Calculated properties

| formula | symmetry | theory | result |
|---|---|---|---|
| KVBr2F2 | P4/mmm | r²SCAN+U+rVV10 | energy of the lowest non-ferromagnetic order relative to the ferromagnetic state -30.7 meV per magnetic atom |
| trigonal ordered BaSb0.5As0.5 | #157 | DFT-r2SCAN | atomic volume 39.9 Å3/atom |